First-principles data

VAu(100) (P2_1/m), 5.5 Å slab
functional: HISS
mean density of states in a window of roughly ±0.2 eV centred on EF: 0.557 states/eV per atom

rutile vanadium dioxide
functional: DFT (PBEsol)
magnetization M: 0.33 μB/atom

ZrTa2C3 (Immm), neutral zirconium vacancy, 30-atom simulation cell
functional: DFT (PBEsol)
mean density of states in a window of roughly ±0.4 eV centred on EF: 0.255 states/eV per atom

HfTa2Nb2, thin film exposing the (0001) face, with a thickness of about 10 Å, orientation given in the ordered crystal's own axes
functional: HSE06 hybrid DFT
mean density of states in a window of roughly ±0.2 eV centred on EF: 0.959 states/eV per atom

In6Bi2SbSe3 (C2/m)
functional: BLYP
remark: doubtful: it includes the strain energy of another functional's geometry
ΔEf: -0.13 eV/atom

PdAuIn2(110) (P4/mmm), 9.4 Å slab
functional: BEEF-vdW
remark: doubtful: the k-mesh, or the interpolation on it, may be too coarse
vacuum work function: 4.54 eV

MgInBi (Pnma)
functional: r2SCAN meta-GGA
ΔEf: -0.13 eV/atom

MgLa2Ni3Sb4 (P-4m2), neutral nickel on the antimony site (site 3 of 3), 30-atom simulation cell
functional: DFT (PBEsol)
mean density of states in a window of roughly ±0.4 eV centred on EF: 0.470 states/eV per atom

CsRbK2Cl4 (P2/m), neutral Rb-on-Cs antisite, 32-atom cell, from the pure elements
functional: rVV10
remark: doubtful: it includes the strain energy of another functional's geometry
ΔEf: 0.05 eV

Y2RhAl4Ge2(101) (I4/mmm), 8.1 Å slab
functional: mTASK
vacuum work function: 3.63 eV

TaNb2Mo2Si10(001) (Fmmm), 11.4 Å slab
functional: DFT (PBEsol)
mean density of states in a window of roughly ±0.2 eV centred on EF: 0.523 states/eV per atom

Ba3Ti2InO9 (P-3m1), neutral titanium vacancy, vs. pure elements, 30 atoms/cell
functional: DFT (PBEsol)
ΔEf: 15.19 eV

Mo2Zn (P-3m1)
functional: r2SCAN+D3(BJ)
volume: 14.9 Å^3/atom

InAuCuBi(11-20) (P3m1), 4.3 Å slab
functional: r2SCAN+SOC
remark: doubtful
mean density of states in a window of roughly ±0.2 eV centred on EF: 0.537 states/eV per atom

Ba2InO3Br (P4/nmm), neutral O vacancy (next to 2 In), 28-atom cell, from the pure elements
functional: r2SCAN meta-GGA
ΔEf: 4.34 eV

WMoS2Se2 (Pmm2), substitutional fluorine on the sulfur site (next to 1 Mo and 2 W), site fraction 1/8
functional: rVV10
total magnetic moment per cell: 1 μ_B
largest on-site spin moment: 0.628 μ_B

Ru3Ga (P6_3/mmc)
functional: DFT (PBEsol)
maximum phonon frequency at Γ (simulation cell): 255.3 1/cm

Pt4Pd5Ge4 (I4/m), (101) surface, 3.7 Å film
functional: HISS
theoretical band gap Eg: 0.00 eV

L12 Pt3Ag, substitutional palladium on the platinum site, site fraction 1/24
functional: DFT (PBEsol)
mean density of states in a window of roughly ±0.4 eV centred on EF: 0.880 states/eV per atom

Nb5Al(010) (Cmmm), 13.6 Å slab
functional: HSE06 hybrid DFT
mean density of states in a window of roughly ±0.2 eV centred on EF: 0.724 states/eV per atom

ScCoTiSi2 (C2/m), substitutional manganese on the cobalt site, site fraction 1/6
functional: DFT (PBEsol)
mean density of states in a window of roughly ±0.4 eV centred on EF: 0.667 states/eV per atom

LiCa2NSe (P4/mmm), substitutional carbon on the nitrogen site, site fraction 1/8
functional: HSE06 hybrid DFT
theoretical HOMO-LUMO gap: 0.000 eV
total magnetic moment per cell: 1 μ_B
largest on-site spin moment: 0.555 μ_B

T′-lanthanum cuprate, substitutional cobalt on the copper site, site fraction 1/5
functional: r2SCAN meta-GGA
lattice constant a: 3.998 Å
c-axis lattice parameter: 12.60 Å
⟨d⟩ from the doped site to its 4 NNs: 1.917 Å
change in average atomic volume: 0.201 %

La3Pd2Ag(11-20) (R-3c), 3.8 Å slab
functional: r2SCAN meta-GGA
remark: doubtful: the cell's symmetry or starting geometry may have kept it from a lower structure
vacuum work function: 2.63 eV

ZnInGa (C2/m)
functional: HSE06 hybrid DFT
mean density of states in a window of roughly ±0.2 eV centred on EF: 0.301 states/eV per atom

CaPS3 (R-3)
functional: r2SCAN+D3(BJ)
lattice constant a: 6.487 Å
c-axis lattice parameter: 19.31 Å

NiPd2Fe (P4/mmm)
functional: RPA@PBEsol
remark: doubtful: it includes the strain energy of another functional's geometry
formation energy referenced to the Pm-3m phases of Ni3Fe and Pd3Fe: -5.727 meV atom⁻¹

SbVO4 (I4_1md), neutral oxygen vacancy (next to 2 Sb and 1 V), vs. pure elements, 24 atoms/cell
functional: DFT (PBEsol)
ΔEf: 2.50 eV

WTi2Si2C5 (R3m), N substituting for C (site 5 of 5), 20% N
functional: HSE06 hybrid DFT
mean density of states in a window of roughly ±0.4 eV centred on EF: 0.197 states/eV per atom

HfTi2S3Se3 (Cm)
functional: vdW-DF2
mean density of states in a window of roughly ±0.4 eV centred on EF: 0.273 states/eV per atom

TaIrCoAl (R3m)
functional: HSE06 hybrid DFT
theoretical width of the largest electronic gap close to EF: 1.066 eV
theoretical HOMO-LUMO gap: 1.066 eV
largest on-site spin moment: 1.823 μ_B

IrCo8 (I4/mmm), (001) surface, 3.5 Å film
functional: HSE06 hybrid DFT
remark: doubtful: the cells may be in different spin or electronic states, so their differences needn't come from the stated change
vacuum work function: 4.27 eV